- C14 Laves phase CaLi2 in P63/mmc, (10-10) surface, 10.6 Å film: vdW-DF-cx vacuum work function 1.85 eV
- ZrCl, S_{Cl} in a sheet, with 25% sulfur: PBE (remark: doubtful) vacuum work function 5.41 eV
- Cu, (111) slab, thickness ≈ 8 Å, Pd substituted for the outermost Cu: PBE (remark: doubtful) vacuum work function 5.08 eV
- awaruite (Ni₃Fe), (111) surface, 4.0 Å slab: PBEsol vacuum work function 5.12 eV
- monoclinic RuNiGe₂ (001) in P2₁/m, No. 11, 18.9 Å slab: PBEsol vacuum work function 4.55 eV
- trigonal TiCrAlC (101̄0) in P3̄m1, No. 164, 7.7 Å slab: PBE (remark: doubtful) vacuum work function 3.89 eV
- FeMnSSe in R3m, (11-20) surface, 3.5 Å film: WC (remark: doubtful) vacuum work function 4.67 eV
- TaW6 in C2/m, (001) surface, 7.0 Å film: LDA vacuum work function 4.33 eV
- orthorhombic Fe₃NiSi₂ (010) in Amm2, No. 38, 7.8 Å slab: r²SCAN vacuum work function 4.59 eV
- Zr2Ga in I4/mcm, (101) surface, 10.5 Å film: r²SCAN vacuum work function 3.59 eV
- VW2 in Fmmm, (001) surface, 13.0 Å film: PBEsol vacuum work function 4.89 eV
- ZrSe3, Cl substituting for Se (4-fold site) in a sheet, 1 in 24: PBEsol (remark: doubtful) vacuum work function 5.23 eV